Computed values

Formula & Space group & System & Method & Remark & Surface energy per unit area [J m⁻²] & lab value \\
\hline
cubic SrF2 & Fm-3m & (311) surface, 5.3 Å film & PET-MAD-S 1.6 (machine-learned potential) & - & 1.08 & SrF2 (fluorite, Fm-3m): surface energy 0.356 J/m² (controlled cleavage) \\
RuCoSi$_{2}$ (ruthenium cobalt silicide) & P4/mmm & (110) surface, 8.1-Å-thick slab & MACE-MPA-0 (machine-learned potential) & - & 1.36 & - \\
Ge$_{3}$Si$_{2}$C (100) surface & Imm2 & 7.2-Å-thick slab & PET-MAD-S 1.6 (machine-learned potential) & - & 1.16 & - \\
TiS (titanium sulfide) & P$\bar{6}$m2 & (11$\bar{2}$0) surface, 9.8-Å-thick slab & SevenNet-l3i5 (machine-learned potential) & - & 1.35 & - \\
CdSnAs2 & R-3m & (11-20) surface, 4.0 Å film & LDA & doubtful: it includes the strain energy of another functional's geometry & 0.47 & - \\
TiRhCoAl & P4mm & (110) surface, 4.2 Å film & RPBE & doubtful: it includes the strain energy of another functional's geometry & 1.55 & - \\
TaNbC (tantalum niobium carbide) & P3m1 & (11$\bar{2}$0) surface, 4.7-Å-thick slab & LDA & doubtful: it includes the strain energy of another functional's geometry & 3.74 & - \\
In$_{3}$As$_{2}$Sb (11$\bar{2}$0) surface & P3m1 & 6.6-Å-thick slab & SevenNet-l3i5+D3(BJ) (machine-learned potential) & - & 0.55 & - \\